Computed values

Q: What does DD-r2SCAN give for In incorporated on the Hf sublattice (In_Hf) in baddeleyite-type HfO₂ (overall spin moment 1 μB when the defect charge is 0, 0 μB when it is -1) (remark: the same atoms are lower as another defect)?
A: The offset ΔQ of the potential energy curve minima for charge states 0 and -1 is 3.29 amu^½ Å and the maximum ionic displacement between the 0 and -1 charge states is 0.20 angstrom.